DFT results

1. BaMg6Zn6 (space group Immm): DFT (r2SCAN) bare plasma frequency ω_pl 4.52 eV, root mean square (RMS) electron velocity on the Fermi surface 6.86 ×10⁵ m/s, ρλ 18.0 ×10⁻¹⁶ Ω m², minimum plasma frequency 3.73 eV, maximum plasma energy ħω_p 5.55 eV, ρ_0λ along the best axis 12.9 ×10⁻¹⁶ Ω m²
2. Ba₃Pt₄Sn₄ (space group Immm): DFT (r2SCAN) bare plasma frequency ω_pl 3.21 eV, root mean square (RMS) electron velocity on the Fermi surface 4.72 ×10⁵ m/s, ρλ 24.4 ×10⁻¹⁶ Ω m², minimum plasma frequency 1.81 eV, maximum plasma energy ħω_p 4.00 eV, ρ_0λ along the best axis 16.3 ×10⁻¹⁶ Ω m²
3. Y7Ni2Se2 (space group Imm2): DFT (r2SCAN) bare plasma frequency ω_pl 1.93 eV, root mean square (RMS) electron velocity on the Fermi surface 2.30 ×10⁵ m/s, ρλ 33.3 ×10⁻¹⁶ Ω m², minimum plasma frequency 1.01 eV, maximum plasma energy ħω_p 2.99 eV, ρ_0λ along the best axis 14.9 ×10⁻¹⁶ Ω m²
4. MnZr2Se4 (space group C2/m): DFT (r2SCAN) bare plasma frequency ω_pl 2.39 eV, root mean square (RMS) electron velocity on the Fermi surface 4.05 ×10⁵ m/s, ρλ 36.9 ×10⁻¹⁶ Ω m², minimum plasma frequency 1.55 eV, maximum plasma energy ħω_p 3.02 eV, ρ_0λ along the best axis 22.9 ×10⁻¹⁶ Ω m²
5. FeCo3Zn2 (space group Cmmm): DFT (r2SCAN) bare plasma frequency ω_pl 2.79 eV, root mean square (RMS) electron velocity on the Fermi surface 2.30 ×10⁵ m/s, ρλ 17.5 ×10⁻¹⁶ Ω m², minimum plasma frequency 1.87 eV, maximum plasma energy ħω_p 3.55 eV, ρ_0λ along the best axis 11.8 ×10⁻¹⁶ Ω m²
6. MnZr₃Se₆ (space group R3̄): DFT (r2SCAN) bare plasma frequency ω_pl 2.10 eV, root mean square (RMS) electron velocity on the Fermi surface 3.39 ×10⁵ m/s, ρλ 40.3 ×10⁻¹⁶ Ω m², minimum plasma frequency 1.05 eV, maximum plasma energy ħω_p 2.46 eV, ρ_0λ along the best axis 29.7 ×10⁻¹⁶ Ω m²
7. Ba₂Pt₈As (space group Amm2): DFT (r2SCAN) bare plasma frequency ω_pl 3.16 eV, root mean square (RMS) electron velocity on the Fermi surface 4.08 ×10⁵ m/s, ρλ 21.2 ×10⁻¹⁶ Ω m², minimum plasma frequency 2.40 eV, maximum plasma energy ħω_p 4.02 eV, ρ_0λ along the best axis 13.7 ×10⁻¹⁶ Ω m²
8. La₂SbO₂ (space group I4/mmm): DFT (r2SCAN) bare plasma frequency ω_pl 4.06 eV, root mean square (RMS) electron velocity on the Fermi surface 9.31 ×10⁵ m/s, ρλ 27.7 ×10⁻¹⁶ Ω m², minimum plasma frequency 0.29 eV, maximum plasma energy ħω_p 4.97 eV, ρ_0λ along the best axis 18.5 ×10⁻¹⁶ Ω m²
9. Ra₃Al₂Ge₂ (space group Immm): DFT (r2SCAN) bare plasma frequency ω_pl 2.05 eV, root mean square (RMS) electron velocity on the Fermi surface 3.86 ×10⁵ m/s, ρλ 47.2 ×10⁻¹⁶ Ω m², minimum plasma frequency 0.58 eV, maximum plasma energy ħω_p 2.83 eV, ρ_0λ along the best axis 25.7 ×10⁻¹⁶ Ω m²
10. Hf3ZrZn2 (space group P4/mmm): DFT (r2SCAN) bare plasma frequency ω_pl 3.41 eV, root mean square (RMS) electron velocity on the Fermi surface 3.59 ×10⁵ m/s, ρλ 16.8 ×10⁻¹⁶ Ω m², minimum plasma frequency 1.87 eV, maximum plasma energy ħω_p 3.96 eV, ρ_0λ along the best axis 12.9 ×10⁻¹⁶ Ω m²
11. SrPdIn2Sn (space group I4mm): DFT (r2SCAN) bare plasma frequency ω_pl 5.17 eV, root mean square (RMS) electron velocity on the Fermi surface 8.77 ×10⁵ m/s, ρλ 16.4 ×10⁻¹⁶ Ω m², minimum plasma frequency 5.10 eV, maximum plasma energy ħω_p 5.21 eV, ρ_0λ along the best axis 16.4 ×10⁻¹⁶ Ω m²
12. RbAgCrTe₃ (space group P2₁/m): r2SCAN+rVV10 bare plasma frequency ω_pl 2.02 eV, root mean square (RMS) electron velocity on the Fermi surface 4.07 ×10⁵ m/s, ρλ 53.1 ×10⁻¹⁶ Ω m², minimum plasma frequency 0.39 eV, maximum plasma energy ħω_p 3.02 eV, ρ_0λ along the best axis 24.6 ×10⁻¹⁶ Ω m²